DFT results

Q: What does r2SCAN ΔSCF give for an In atom (with a share of the trapped electrons; neighbours O at 2.08, 2.09 and 2.20 Å; nearest metal In at 2.75 Å; 2.76 Å from the defect) at interstitial H (charge -1; as a hydroxyl; nearest metals Zn at 2.4 Å, Ga at 2.4 Å, Zn at 2.5 Å, In at 2.7 Å and In at 2.8 Å) in amorphous InGaZnO4 (a-InGaZnO4) (remark: not checked against measurements; a learned potential made the glass; metals trap two of the electrons, and in HSE06 such forms are almost never as stable as charge +1; without the cell's charged background, about 0.2 eV higher per unit of positive charge)?
A: The ΔE_B(In 3d) with respect to the pristine-film In average is -0.29 eV.

Task: estimate the HSE06 ΔSCF on r2SCAN geometries result for a niobium-on-indium substitution in bixbyite diindium trioxide (charge +2, on the In site with 6 O at 2.13 to 2.23 Å, atom: In with 6 O at 2.15 to 2.32 Å, 3.4 Å from the defect) (remark: such values missed their lab check, which had only other elements).
Answer: In 3d core-level shift relative to the same site in the perfect crystal 0.85 eV and ΔE_B(In 3d) relative to the perfect-crystal In site average 0.81 eV